a (101)-oriented Nb4AlB surface in P4/mcc (slab thickness = 3.9 Å) was studied in vdW-DF2 (remark: doubtful: it includes the strain energy of another functional's geometry), where its surface energy equals 2.00 J/m2.